Calculated properties

We ran r2SCAN on an O atom (bonded to 2 In and 2 Ga; 3.47 Å from the defect) at interstitial H (charge -1; as a hydroxyl; nearest metals Ga at 2.4 Å, In at 2.6 Å, In at 2.6 Å, Zn at 3.0 Å and Ga at 3.2 Å) in amorphous InGaZnO4 (cooled at 270 K/ps) (remark: such values missed their lab check; a learned potential made the glass; it may ionize in a larger cell; metals trap two of the electrons, and in HSE06 such forms are almost never as stable as charge +1; includes a lasting rearrangement of the glass; the sign means little, as η is near 1) and found that its electric quadrupole coupling constant C_Q of the O-17 nucleus is -2.75 MHz and its quadrupole asymmetry parameter η is 1.